DFT results

Within HSE, the lutetium bismuth oxide LuBiO<sub>4</sub> [P2/c, no. 13] is found to have a calculated band gap of 2.0 eV.

Within r²SCAN, the (02-21) surface of Sm2Rh3Zn [R-3m] is found to have a work function of 3.5 eV.

Within r²SCAN, orthorhombic Y2Mo3O12 [Pbcn] is found to have a formation energy of -2.7 eV/atom.

Within r²SCAN, Al36CP36 [P3m1] (no spin) is found to have a volume of 16 Å³/atom.

As<sub>2</sub>Bi<sub>4</sub>S<sub>3</sub> [P-3m1, no. 164] was studied in r²SCAN+rVV10, where its magnetic moment equals 0.0 μB/atom.

Sr2AuSb [Fm-3m] was studied in a search for surface states (r²SCAN), where its calculated reach of empty surface states into the gap equals 0.00 eV, its calculated reach of filled surface states into the gap equals 0.06 eV and its calculated part of the gap that surface states fill equals 0.06 eV.

Within HSE, In2GeTe [P-4m2] is found to have a calculated band gap of 0.5 eV.

Within the study of doping limits (r²SCAN, against HSE06's band edges), BaLa2O4 [Pnma] is found to have a p-type doping limit above the valence-band top of 0.91 eV.

Within r²SCAN+rVV10, the (001) facet of lanthanum molybdenum palladium antimonide La<sub>16</sub>MoPd<sub>15</sub>Sb<sub>32</sub> [I-42m, no. 121] is found to have a surface energy of 1.1 J/m2.

The (112) facet of magnesium aluminum silicide MgAlSi [Pnma, no. 62] was studied in GGA-PBEsol, where its work function equals 4.0 eV.

the niobium selenide Nb<sub>3</sub>Se<sub>2</sub> [I4/mmm, no. 139] (scheme: MBD-FI, parts: layers) was studied in HSE06+MBD-FI (on r²SCAN+D4's structures), where its exfoliation energy in HSE06+MBD-FI equals 31.8 meV/Å².

Within r²SCAN, the (12-34) facet of Sc<sub>3</sub>ZnGa<sub>2</sub> intermetallic [P-3m1, no. 164] is found to have a surface energy of 1.4 J/m2.